Simulation summary

Crystal, Symmetry, Theory, 5d-projected local density of states at the Fermi level per eV per lanthanum atom, 4f-projected local density of states at the Fermi level per eV per lanthanum atom, 4d-projected local density of states at the Fermi level per eV per rhodium atom, 3p-projected local density of states at the Fermi level per eV per phosphorus atom, 2p-projected local density of states at the Fermi level per eV per oxygen atom
LaRhPO, "P4/nmm, #129", r²SCAN, 0.13, 0.041, 0.60, 0.36, 0.026